We ran HSE06 hybrid DFT on a Se_O center in corundum (Al₂O₃) (charge +1, spin 1/2, about C2 symmetry, nucleus: Al with 5 O at 1.76 to 2.12 Å and 1 Se at 2.33 Å, 2.33 Å from the atom with the most spin, mean of 2 alike) (remark: this charge is never the stable one; the isotropic part lacks core polarization) and found that its principal ²⁷Al hyperfine coupling of smallest magnitude is 5.97 MHz, its ²⁷Al principal hyperfine constant A_ii (middle in magnitude) is 6.34 MHz and its aluminum-27 A-tensor principal value with the largest magnitude is 16.6 MHz.
When a Ta_Al center in wurtzite AlN (charge -1, spin 3/2, about Cs symmetry, nucleus: Al with 4 N at 1.85 to 1.91 Å, 5.25 Å from the atom with the most spin) is calculated with HSE06 hybrid DFT (remark: sensitive to the k-mesh; the isotropic part lacks core polarization), the principal ²⁷Al hyperfine coupling of smallest magnitude is 14.4 MHz, the ²⁷Al principal hyperfine constant A_ii (middle in magnitude) is 14.6 MHz and the aluminum-27 A-tensor principal value with the largest magnitude is 16.6 MHz.